Formula, Theory, Energy relative to the starting structure [eV]
"Si: the Si(001) surface with 1 Br, 1 Cl, 1 Si and 1 H added, structure d3ad27", PBEsol, -0.72
"HfO2: monoclinic HfO2 with 1 N and 1 H added, structure 43bf58", PBEsol, -0.40